Sc4Ni6Sn3Ge (Pm) by r2SCAN => avg. distance from Sn to its 7 NNs 2.749 Å, avg. distance from Ge to its 7 NNs 2.548 Å